Computed values

## methylated amorphous SiO2 (a model of SiOCH), with 2.8 Si-CH3 and 1.4 OH per nm², carrying the product of Mo(CO)6 → Mo(CO)5* + CO, reaction Mo(CO)5* + H2 → Mo(CO)4(H2)* + CO, in-plane cell area 1.45 nm²
r²SCAN+rVV10 results
remark: not checked against measurements; one patch of a glass that a learned potential made; the ligand could probably leave far faster unaided; the slab may have a lower form
activation energy from the adsorbed state: 1.43 eV
transition-state energy relative to the separated reactants: 1.34 eV

## amorphous HfO2 with 6.7 OH per nm², reaction HfCl4 → HfCl3* + Cl* at a full inhibitor layer of butyl(dimethylamino)dimethylsilane (bound by SiMe2(nBu)(NMe2) + H* → SiC6H15* + C2H7N; 2.5 per nm²), less one molecule per cell,, 1.19 nm² cell, gas at 10 Pa
transition-state theory on HSE06-D3(BJ)//r²SCAN+rVV10 results
remark: not checked against measurements; an unconfirmed saddle; one patch of a glass that a learned potential made; with estimated vibrations
lg(k/s⁻¹) for the reaction starting from the adsorbed state, 250 °C: -2.3

## clean (100) surface of TiN, Mo(CO)6 adsorbed on a full inhibitor layer of bis(dimethylamino)dimethylsilane (bound by SiMe2(NMe2)2 → SiC4H12N* + C2H6N*; 1.1 per nm²), in-plane cell area 1.78 nm²
rev-vdW-DF2//r²SCAN+rVV10 results
remark: not checked against measurements
adsorption energy of the intact molecule, negative when bound: -0.43 eV

## bare Ru(0001), reaction C2F3O2* + H2O → CF3COOH + OH* at a full inhibitor layer of CF3COOH (bound by CF3COOH → C2O2F3* + ½ H2; 6.3 per nm²), 1.57 nm² cell
r²SCAN+rVV10 results
remark: this method missed its lab check on layers' densities and losses
activation energy from the adsorbed state: 1.24 eV
transition-state energy relative to the separated reactants: -0.10 eV
energy of the adsorbed products relative to the separated reactants: -0.25 eV
ΔE, separated reactants → separated products: 0.00 eV
ΔE_des (gaseous product): 0.25 eV

## clean Cu(111), reaction [C4H11O3Si]* + HfCp(NMe2)3 → NMe2* + [C4H11O3Si]Hf(C5H5)(NMe2)2* (HfCp(NMe2)3 = (cyclopentadienyl)tris(dimethylamido)hafnium) at a full inhibitor layer of butyltrihydroxysilane (bound by Si(nBu)(OH)3 → SiC4H11O3* + ½ H2; 5.4 per nm²), 1.48 nm² surface unit cell, gas-phase pressure of 10 Pa
transition-state theory on r²SCAN+rVV10 results
remark: not checked against measurements; a surface atom is drawn up, over an unknown barrier; an inhibitor lifts off the surface, over an unknown barrier; from a constrained structure, not a true saddle; the reference layer relaxed to a lower form; with estimated vibrations
log10 of the pre-exponential factor for the reaction from the adsorbed state in s⁻¹ at 250 °C: 12.7
lg(k/s⁻¹) for the reaction starting from the adsorbed state, 250 °C: -29.0

## W(110), with half a layer of O in threefold hollows (2×1), reaction MoO2Cl2 → MoO2Cl* + Cl* at a full inhibitor layer of (dimethylamino)trimethylsilane (bound by SiMe3(NMe2) → SiC3H9* + C2H6N*; 1.2 per nm²), 1.70 nm² cell, gas at 10 Pa
transition-state theory on optB88-vdW//r²SCAN+rVV10 results
remark: not checked against measurements; an unconfirmed saddle; the product can fall back, so it assumes a further step that takes 1 s; with estimated vibrations
log10 of net reaction events per site per second at 250 °C, disregarding competing reactions: 1.3
log10 of net reaction events per site per second at 400 °C, disregarding competing reactions: 0.2
log10 of net reaction events per site per second at 550 °C, disregarding competing reactions: -2.3